{"compound": "Bi2Se2IBr", "space_group": "Pm", "method": "r2SCAN+D4", "calculated band gap [eV]": 1.57}
{"compound": "ordered Si0.75Ge0.25SSe", "space_group": "P1", "method": "HSE06 hybrid DFT", "volume [Å³ per atom]": 25.2}
{"compound": "Na2ThP2", "space_group": "P-3m1", "system": "+4.5% uniaxial strain parallel to [0001]", "method": "PET-OMat-S+D3(BJ) (machine-learned potential)", "energy relative to the unstrained cell [meV/atom]": 6.733, "uniaxial stress, positive in tension [GPa]": 1.973}
{"compound": "Sr2SCl2", "space_group": "R-3m", "method": "DFT-LDA", "hole mass (harmonic mean over directions) [m_e]": 0.925, "shear modulus (Hill average) [GPa]": 18.37, "Young's modulus (Hill average) [GPa]": 47.95, "elastic constant C11 [GPa]": 76.08, "elastic constant C12 [GPa]": 27.43}
{"compound": "Ba6SrCa2Zn3", "space_group": "Cmm2", "system": "ε_biax = +3% in the (001) plane, all other strains zero", "method": "PET-MAD-S 1.6 (machine-learned potential)", "energy relative to the unstrained cell [meV/atom]": 8.583, "mean in-plane stress, positive in tension [GPa]": 0.980}
{"compound": "ZnTe", "space_group": "P63/mmc", "method": "HSE06 hybrid DFT", "density of states within about 0.4 eV of the Fermi level [states/eV per atom]": 0.269}
{"compound": "HgZnSe2", "space_group": "Pna21", "method": "HSE06 hybrid DFT", "calculated band gap [eV]": 1.01}
{"compound": "Heusler Fe2MnGa", "method": "SevenNet-l3i5 (machine-learned potential)", "remark": "not the ground state", "volume [Å³ per atom]": 11.7}
{"compound": "BaSeSO6", "space_group": "R3", "system": "(0001) biaxial strain, ε = +1.6%", "method": "rVV10", "remark": "without LO-TO splitting", "highest zone-center phonon frequency [cm⁻¹]": 1165}
{"compound": "ordered HgTe0.5Se0.5", "space_group": "Pmn21", "method": "r2SCAN+D3(BJ)", "volume [Å³ per atom]": 30.5}
{"compound": "Ru3Al2Sn", "space_group": "P-3m1", "method": "HSE06 hybrid DFT", "calculated band gap [eV]": 0.00}
{"compound": "B5P3Sb2", "space_group": "R3m", "method": "DFT (PBEsol)", "bulk modulus [GPa]": 134}
{"compound": "CaLaLuZn", "space_group": "I4/mmm", "method": "PBEsol+SOC", "density of states within about 0.2 eV of the Fermi level [states/eV per atom]": 1.130}
{"compound": "BiSc3Se6", "space_group": "Pm", "method": "r2SCAN+D3(BJ)", "formation energy [eV per atom]": -1.55}
{"compound": "Tl2PtCl6", "space_group": "Fm-3m", "method": "WC", "formation energy [eV per atom]": -1.03}
{"compound": "orthorhombic LaInO3", "space_group": "Pnma", "method": "HSE06 hybrid DFT", "calculated smallest direct gap [eV]": 4.338}